DFT results

[HSE06] Cr2S3 [R-3c]: magnetic moment = 0.00 μB per atom
[PBEsol] Zr5SnN8 [F-43m]: shear modulus (Hill average) = 91.06 GPa, Young's modulus (Hill average) = 238.5 GPa, elastic constant C11 = 301.3 GPa, elastic constant C12 = 162.5 GPa, elastic constant C44 = 109.2 GPa
[DD-r2SCANH] Be₂CuScTe₄ [I4̄2m, tetragonal]: calculated smallest direct gap = 2.295 eV
[PET-OMat-S (machine-learned potential)] GaIr₂U₂ [P4/mbm, tetragonal]: volume = 19.9 Å³ per atom
[HSE06+D3(BJ)] O₄Se₂V₃ [P3m1, trigonal]: calculated band gap = 0.00 eV
[GLLB-SC] Hg₂PbSeTe₂ [Cm, monoclinic]: calculated band gap = 1.12 eV
[r2SCAN+D3(BJ)] TaTe₆Zr₂ [C2/m, monoclinic]: density of states within about 0.2 eV of the Fermi level = 0.432 states/eV per atom
[rev-vdW-DF2] YSeCl [Pmmn]: formation energy = -2.17 eV per atom